Simulation summary

a-InGaZnO4 (low density, 5.24 g/cc), O atom (neighbours Zn at 2.00 Å (which has 4 O), In at 2.04 Å (4 O), In at 2.08 Å (5 O)), defect-free, quenched sample 8, 1 eV broadening, energy scale calibrated to ZnO's measured peak by r²SCAN with half a core hole (remark: not checked against measurements; a learned potential made the glass) => peak cross-section of the O K-edge absorption (1st of 4 peaks) 0.84 Mb, peak cross-section of the O K-edge absorption (2nd of 4 peaks) 0.95 Mb, peak cross-section of the O K-edge absorption (3rd of 4 peaks) 0.72 Mb, peak cross-section of the O K-edge absorption (4th of 4 peaks) 0.57 Mb